Relaxed structures from a DFT study of a Si vacancy near the interface of Al2O3 on Si(001)

They can include metastable forms and reference structures, such as a clean host or a free molecule. Learned potentials proposed many of the starting structures, and made any amorphous part.

A periodic cell (Al108H8O186Si207, charge -2), relaxed in HSE06:
509
Lattice="10.8885 10.8885 0 -10.8885 10.8885 0 0.0498 0.3116 31.9149" pbc="T T T"
O 1.433 4.232 0.068
O -6.855 7.09 0.121
O 4.034 7.085 0.115
O 1.433 15.117 0.088
Si -2.512 2.586 0.55
Si 0.224 5.288 0.537
Si -5.778 5.923 0.536
Si 5.103 5.91 0.534
Si -4.883 10.427 0.5
Si 6.01 10.42 0.514
Si -2.527 13.469 0.552
Si 0.226 16.172 0.556
Si -0.186 0.457 0.676
Si 2.549 3.182 0.713
Si -7.856 8.248 0.711
Si 3.034 8.24 0.713
Si -3.151 8.77 0.659
Si 7.741 8.764 0.657
Si -0.193 11.347 0.692
Si 2.552 14.065 0.72
Si 1.383 6.95 1.81
Si -4.082 6.974 1.848
Si 6.806 6.965 1.836
Si -4.009 12.217 1.848
Si 6.89 12.22 1.838
Si 1.385 17.844 1.812
Si -1.322 4.161 1.89
Si -1.388 9.704 1.894
Si 9.508 9.704 1.88
Si -1.33 15.045 1.897
Si 1.429 1.547 1.978
Si 4.108 4.332 1.983
Si -6.579 9.664 1.998
Si 4.309 9.658 1.999
Si 1.431 12.433 1.988
Si 4.117 15.221 1.978
Si -2.678 5.59 3.175
Si 0.048 8.312 3.18
Si -8.037 11.036 3.243
Si 2.856 11.031 3.244
Si -5.361 13.722 3.159
Si 5.538 13.719 3.151
Si -2.683 16.48 3.176
Si 0.047 19.206 3.177
Si 0.012 2.854 3.338
Si 2.716 5.652 3.315
Si 8.227 11.026 3.349
Si 0.011 13.742 3.344
Si 2.722 16.544 3.31
Si -5.342 8.264 3.38
Si 5.549 8.255 3.372
Si -2.669 11.025 3.363
Si -4.011 4.202 4.55
Si 1.4 4.238 4.649
Si -1.31 6.947 4.566
Si -9.453 9.664 4.56
Si 1.441 9.658 4.559
Si -6.717 12.418 4.603
Si 4.188 12.411 4.596
Si -4.019 15.098 4.553
Si 1.403 15.134 4.646
Si -1.315 17.846 4.561
Si -1.305 1.49 4.695
Si -6.768 6.946 4.681
Si 4.123 6.945 4.677
Si -3.992 9.633 4.711
Si 6.902 9.632 4.69
Si -1.305 12.379 4.703
Si -2.671 2.88 5.994
Si 2.791 2.867 5.973
Si -5.372 5.544 5.952
Si 0.046 5.603 5.982
Si -8.122 8.327 5.991
Si -2.619 8.271 6.014
Si 2.777 8.324 5.992
Si -10.794 11.006 5.975
Si -5.38 11.041 5.994
Si 0.102 10.998 5.972
Si 5.527 11.031 5.989
Si -2.676 13.777 5.991
Si 2.809 13.756 5.953
Si -5.377 16.442 5.96
Si 0.042 16.505 5.973
Si -2.622 19.174 6.01
Si -4.008 6.898 7.33
Si 1.436 6.944 7.346
Si -1.247 9.643 7.343
Si -6.751 9.673 7.346
Si 4.16 9.664 7.345
Si -9.446 12.375 7.338
Si 1.466 12.377 7.311
Si -6.73 15.102 7.331
Si -1.3 15.135 7.34
Si 4.172 15.09 7.328
Si -4.011 17.811 7.329
Si -1.26 20.548 7.347
Si -1.29 4.223 7.35
Si -4.014 12.399 7.355
Si 6.888 12.383 7.363
Si 1.418 17.845 7.351
Si 0.079 2.846 8.71
Si -2.643 5.567 8.713
Si 2.814 5.572 8.701
Si -5.37 8.284 8.67
Si 0.098 8.3 8.714
Si 5.524 8.287 8.707
Si -8.103 11.02 8.717
Si -2.617 11.018 8.678
Si 2.816 11.027 8.694
Si 8.284 11.028 8.721
Si 0.092 13.744 8.653
Si 5.523 13.744 8.708
Si -5.382 13.761 8.703
Si -2.652 16.487 8.71
Si 2.811 16.456 8.672
Si 0.073 19.21 8.722
Si -6.715 6.911 10.042
Si -1.268 6.936 10.047
Si -3.985 9.639 10.016
Si -6.73 12.383 10.041
Si -1.247 12.386 10.033
Si 1.449 15.092 10.028
Si -1.252 1.489 10.128
Si -3.975 4.183 10.069
Si 1.46 4.2 10.06
Si 4.189 6.902 10.09
Si -9.472 9.672 10.094
Si 1.466 9.666 10.053
Si 6.907 9.656 10.056
Si 4.172 12.378 10.057
Si -4.01 15.125 10.051
Si -1.297 17.863 10.065
Si -5.327 11.033 11.345
Si -5.314 5.562 11.401
Si 0.09 5.574 11.393
Si -8.102 8.266 11.375
Si -2.625 8.289 11.401
Si 2.816 8.292 11.399
Si 0.105 11.02 11.415
Si 5.583 11.06 11.405
Si -8.078 13.71 11.428
Si 2.788 13.711 11.407
Si -2.632 13.757 11.354
Si 0.086 16.478 11.356
Si -2.624 2.858 11.489
Si -10.774 11.032 11.539
Si -5.328 16.437 11.497
Si -2.648 19.201 11.469
Si -6.706 9.651 12.626
Si 1.461 6.913 12.744
Si 4.23 9.665 12.684
Si -3.946 12.38 12.709
Si 4.211 15.047 12.701
Si -1.31 15.164 12.687
Si -1.216 4.225 12.807
Si -3.927 6.889 12.778
Si -1.276 9.667 12.756
Si 1.436 12.374 12.82
Si -6.666 14.979 12.8
Si 1.422 17.798 12.755
Si 9.567 9.678 12.867
Si -9.376 12.401 12.906
Si 6.906 12.377 12.875
Si -3.963 17.831 12.876
Si 2.796 5.467 14.023
Si -5.317 8.348 13.951
Si 2.858 16.391 14.002
Si 0.043 8.264 14.089
Si 5.538 8.395 14.146
Si -7.901 10.969 14.137
Si -2.648 11.024 14.11
Si 2.897 10.953 14.084
Si -0.042 13.793 14.054
Si 0.04 19.137 14.145
Si 0.159 2.97 14.232
Si -2.549 5.568 14.213
Si -5.321 13.55 14.195
Si 5.517 13.769 14.203
Si -2.579 16.427 14.225
Si 8.251 11.063 14.326
Si -6.685 6.967 15.219
Si 4.144 6.9 15.261
Si -9.402 9.644 15.328
Si 1.455 15.052 15.336
Si 1.458 9.615 15.368
Si -4.248 9.868 15.389
Si -6.057 11.639 15.518
Si -1.403 12.495 15.502
Si -4.003 15.021 15.516
Si -1.227 1.629 15.62
Si 1.737 4.097 15.581
Si -3.976 4.227 15.575
Si -1.311 7.058 15.624
Si 4.136 12.361 15.556
Si 6.818 9.695 15.709
Si -1.255 17.819 15.668
Si 0.477 11.463 16.377
Si 2.169 13.154 16.542
Si 0.489 5.764 16.613
Si -5.144 5.968 16.636
Si 2.686 8.072 16.644
Si -5.155 16.728 16.607
Si 2.697 18.993 16.574
Si -10.563 11.117 16.685
Si 0.541 16.666 16.744
Si -3.021 8.332 16.913
Si -2.899 18.978 17.018
Si 5.637 11.323 17.086
Si -2.891 13.618 17.086
Si 8.039 13.604 17.071
O 1.619 17.85 17.112
O -4.075 7.091 17.23
O -4.01 17.778 17.201
O 1.581 6.945 17.355
O -9.428 11.953 17.507
O 6.993 12.285 17.516
O -3.99 12.442 17.614
Si -5.82 12.791 17.644
H -0.534 21.172 17.57
H 5.026 5.284 17.769
O -7.347 8.666 17.811
O 3.636 8.735 17.754
H 0.162 11.202 17.81
H 4.996 16.319 17.789
O 0.138 5.152 18.115
O 2.181 13.257 18.209
O 0.451 15.931 18.213
O -2.432 8.953 18.27
O 8.461 8.703 18.436
O -2.573 3.298 18.54
O -2.395 14.282 18.461
O 5.232 11.26 18.729
O -5.797 11.624 18.936
Al 1.247 6.379 19.209
Al -9.448 11.65 19.21
Al 1.073 14.511 19.244
O 1.532 10.075 19.257
Al 1.635 11.775 19.265
Al 0.516 3.938 19.385
Al 3.832 8.336 19.416
O -9.535 9.957 19.399
Al -3.94 11.792 19.407
Al 7.038 11.804 19.405
Al -7.297 8.317 19.477
O 0.307 2.197 19.613
O 2.127 4.733 19.593
O 5.517 7.678 19.577
O 8.8 11.49 19.589
O 2.505 15.553 19.628
O -2.164 11.519 19.654
O 0.352 12.938 19.69
O -5.6 7.631 19.772
O -5.831 15.77 19.814
Al 1.121 16.916 19.762
O -2.976 5.592 19.88
O -0.115 7.342 19.911
O 2.352 7.569 19.945
Al -2.257 9.601 19.918
Al 8.616 9.639 19.928
O 5.451 15.641 19.88
O -3.071 16.468 19.869
Al -4.595 6.231 20.132
Al -3.093 14.639 20.096
Al -4.742 17.017 20.054
O -0.274 18.048 20.113
O 2.167 18.348 20.073
Al -3.322 3.791 20.175
Al 0.884 8.854 20.339
O -4.012 10.155 20.283
O 6.539 13.176 20.338
O -4.259 13.299 20.299
O 6.926 10.215 20.386
Al 4.467 11.13 20.419
Al -6.629 11.289 20.446
O -8.21 12.069 20.433
Al 0.754 19.601 20.431
O 2.912 11.965 20.503
Al -1.076 1.629 20.611
Al 3.602 4.508 20.55
O -0.3 4.949 20.552
Al -1.553 6.417 20.635
O -6.766 9.568 20.623
Al -1.055 12.466 20.626
Al 3.924 15.344 20.598
O 0.281 15.541 20.588
O 4.336 9.435 20.698
Al -1.857 17.505 20.7
O -0.701 9.699 20.794
Al -5.087 8.915 20.923
O -0.814 20.456 20.877
O -2.665 8.034 21.003
Al 6.065 8.716 20.981
O -2.873 18.977 21.113
O -1.89 3.075 21.222
O -1.779 14.027 21.197
O -6.912 13.98 21.582
O 4.117 13.937 21.653
O 6.061 6.633 21.795
O -4.732 6.564 21.877
O -5.689 11.709 21.885
Al -8.364 12.987 21.939
O -0.304 0.924 22.024
O 3.297 5.59 22.015
O 5.196 11.634 21.964
Al -5.097 13.468 22.001
O 3.426 16.389 22.043
O 1.345 3.426 22.108
O 1.389 9.248 22.112
O -0.265 11.854 22.059
Al 2.799 12.796 22.068
Al 5.825 13.393 22.1
O 6.898 14.923 22.101
O -3.99 14.978 22.075
Al -0.462 4.433 22.235
Al -0.466 15.323 22.152
O -1.83 16.575 22.228
O 1.295 20.085 22.176
O -1.861 5.689 22.335
O 1.518 14.006 22.428
Al -0.234 10.073 22.505
Al -0.331 20.913 22.536
Al 4.599 6.499 22.728
O -4.841 9.211 22.664
Al -6.206 6.463 22.795
Al -2.606 8.378 22.765
O 6.204 9.133 22.766
Al 8.167 8.428 22.906
Al 6.639 10.928 22.903
Al -4.259 10.963 22.86
O -3.546 12.578 22.902
Al -2.605 3.118 22.996
Al 2.096 4.757 22.985
O 7.331 12.549 22.974
Al -2.598 14.028 22.977
Al 2.174 15.544 22.987
Al -3.64 5.593 23.098
O 0.639 5.664 23.113
Al -3.73 16.464 23.113
O 0.714 16.507 23.062
O -0.861 8.351 23.194
O -2.619 10.157 23.214
O -6.945 7.934 23.296
O 3.96 7.998 23.277
O 8.328 10.207 23.251
O 2.164 11.774 23.347
O -8.878 12.04 23.321
O -0.938 19.189 23.251
Al 2.409 8.797 23.424
Al 2.401 19.636 23.413
O -0.852 3.126 23.517
Al 0.402 12.718 23.531
O -0.847 14.083 23.48
Al 0.239 1.69 23.639
O -3.251 7.215 23.935
O -5.643 13.669 23.918
Al -0.02 7.043 23.999
O 5.261 13.632 23.997
O -5.489 16.48 23.979
Al 0.006 17.878 23.966
O -3.277 18.024 23.98
O 5.487 16.482 24.066
Al -5.935 9.232 24.218
O -0.208 10.851 24.24
O -2.952 4.351 24.347
Al 4.967 9.18 24.294
O 10.65 10.855 24.263
O -2.975 15.254 24.327
O 2.884 4.109 24.399
O -7.697 9.904 24.527
O 5.716 10.824 24.517
O -5.151 10.867 24.481
O 2.971 15.058 24.47
O 1.455 7.863 24.593
O 1.453 18.741 24.617
Al -6.23 15.106 24.667
Al 4.741 15.109 24.732
O 3.182 9.756 24.768
Al -1.827 10.469 24.793
Al 9.043 10.472 24.853
Al -8.723 11.375 25.046
Al -5.811 12.356 25.033
Al 2.141 11.35 25.1
Al 5.071 12.315 25.101
O 1.042 12.954 25.312
O 0.98 2.002 25.417
O -0.662 6.198 25.405
O -0.634 17.031 25.372
Al -2.044 5.096 25.61
Al -3.533 7.72 25.601
O -5.218 8.356 25.636
O -7.446 12.504 25.65
Al -2.035 15.956 25.595
Al 7.366 7.672 25.664
O 5.688 8.293 25.671
O 8.51 9.04 25.72
O -2.355 9.051 25.715
O 3.443 12.466 25.706
Al 2.274 3.148 25.857
Al 2.33 14.043 25.863
Al 2.003 8.475 26.202
O -2.384 11.485 26.168
O 8.507 11.482 26.21
Al 1.93 19.287 26.258
O -3.199 6.151 26.429
O -9.426 10.201 26.407
O 1.415 10.249 26.443
O -5.034 12.933 26.534
O -6.446 15.245 26.45
O 4.483 15.231 26.511
O -3.162 17 26.471
O 1.816 4.908 26.591
O 5.856 12.897 26.591
O 1.843 15.782 26.644
O -1.048 4.253 26.832
O 3.456 7.448 26.775
O -1.04 15.117 26.825
O 3.432 18.343 26.771
Al 0.252 5.783 26.945
Al 0.252 16.613 26.938
Al 3.37 5.715 27.061
Al 3.412 16.606 27.086
O 0.803 7.554 27.198
Al -3.565 12.27 27.159
Al 7.331 12.261 27.214
O 0.742 18.39 27.223
Al -5.703 8.148 27.417
Al 5.172 8.119 27.44
Al -2.685 9.778 27.35
Al 8.205 9.761 27.38
O -3.677 8.32 27.704
O 7.229 8.298 27.705
Al -10.475 10.88 27.704
Al 0.387 10.881 27.747
O -8.151 13.777 27.714
Al -6.179 13.766 27.653
O 2.751 13.767 27.735
Al 4.717 13.756 27.703
O -0.953 20.627 27.934
Al -1.23 2.991 27.996
O -0.976 9.749 27.957
Al -1.243 13.877 28.011
O -5.27 6.551 28.241
Al -3.288 6.618 28.152
O -3.863 10.911 28.212
O -2.95 13.537 28.172
O 7.95 13.546 28.191
Al -3.29 17.487 28.196
O -0.287 1.527 28.33
O 5.644 6.549 28.276
O 7.041 10.892 28.254
O -0.291 12.424 28.342
O -6.224 9.438 28.4
O 4.674 9.432 28.404
O -1.456 6.901 28.515
Al -0.267 8.164 28.479
Al -0.288 19.039 28.516
O -1.497 17.808 28.607
O 0.504 5.254 28.696
O 0.473 16.121 28.702
Al 1.891 4.207 28.815
O 3.31 5.278 28.833
O 4.421 12.248 28.815
O -6.466 12.254 28.77
Al 1.889 15.101 28.798
O -9.099 10.956 28.911
O 1.78 10.958 28.94
Al -8.193 12.445 28.939
O -5.298 14.67 28.936
O 3.31 16.174 28.859
Al 2.69 12.444 28.965
O 5.599 14.677 28.971
Al -5.444 10.766 29.13
Al 5.441 10.755 29.152
O -2.939 5.251 29.279
O -2.947 16.106 29.3
Al 4.989 5.396 29.414
Al 4.996 16.302 29.419
Al -3.62 14.519 29.535
Al 7.284 14.551 29.541
Al -1.085 5.427 29.619
Al -1.101 16.303 29.65
O -0.992 3.527 29.677
O -1.016 14.403 29.697
O 1.638 2.718 29.86
O 0.52 8.622 29.89
O 1.627 13.616 29.866
O 0.541 19.51 29.894
Al -0.037 2.091 30.168
Al -0.04 12.983 30.183
Al -9.482 9.965 30.368
Al 1.39 9.957 30.383
O -5.181 10.925 30.848
O 5.707 10.909 30.864
O -10.468 11.35 31.031
O 0.41 11.348 31.047
O -5.384 16.431 31.033
O 5.532 16.468 31.029
O -0.607 6.005 31.179
H -2.674 8.703 31.194
H 8.209 8.706 31.187
O -3.364 14.047 31.161
O 7.547 14.081 31.162
O -0.606 16.887 31.199
O -8.271 9.605 31.492
O 2.607 9.594 31.497
H -7.501 13.749 31.536
H 3.383 13.742 31.539
O -1.095 1.997 31.875
O -1.101 12.885 31.893
